Computed values

## zirconia(110) (Fm-3m) (distorted by relaxation)/iron(110) (Im-3m) interface
r2SCAN+rVV10 results
remark: an idealized interface; this method failed its lab check
ion-clamped inverse interfacial capacitance Ci⁻¹: -0.9 m²/F
ΔEOT (frozen ions): -0.3 Å

## P4mm BaTiO3(100), distorted by relaxation, on Pnma SrRuO3(010)
r2SCAN+rVV10 results
remark: carriers leaked into the film; an idealized interface; this method failed its lab check
ion-clamped inverse interfacial capacitance Ci⁻¹: 3.2 m²/F
ΔEOT (frozen ions): 1.1 Å

## P42/mnm MgF2(100) on I41/amd Mo2N(001)
r2SCAN+rVV10 results
remark: an idealized interface; this method failed its lab check
ion-clamped inverse interfacial capacitance Ci⁻¹: 0.5 m²/F
ΔEOT (frozen ions): 0.2 Å

## lanthanum aluminate (10-14) (R-3c) (distorted by relaxation)/aluminum(110) (Fm-3m) interface
r2SCAN+rVV10 results
remark: an idealized interface; this method failed its lab check
ion-clamped inverse interfacial capacitance Ci⁻¹: 0.0 m²/F
ΔEOT (frozen ions): 0.0 Å

## lanthanum oxide (0001) (P-3m1)/tungsten(111) (Im-3m) interface
r2SCAN+rVV10 results
remark: an idealized interface; this method failed its lab check
ion-clamped inverse interfacial capacitance Ci⁻¹: -0.9 m²/F
ΔEOT (frozen ions): -0.3 Å

## ScAl3N4(010) (Cm)/molybdenum mononitride (11-20) (P6_3mc) interface
r2SCAN+rVV10 results
remark: an idealized interface; this method failed its lab check
ion-clamped inverse interfacial capacitance Ci⁻¹: -0.1 m²/F
ΔEOT (frozen ions): 0.0 Å

## lanthanum zirconate (110) (Fd-3m)/aluminum(110) (Fm-3m) interface
r2SCAN+rVV10 results
remark: an idealized interface; this method failed its lab check
ion-clamped inverse interfacial capacitance Ci⁻¹: 1.1 m²/F
ΔEOT (frozen ions): 0.4 Å

## P-3m1 Ca(OH)2(0001) on Im-3m Mo(110)
r2SCAN+rVV10 results
remark: carriers leaked into the film; an idealized interface; this method failed its lab check
ion-clamped inverse interfacial capacitance Ci⁻¹: -2.0 m²/F
ΔEOT (frozen ions): -0.7 Å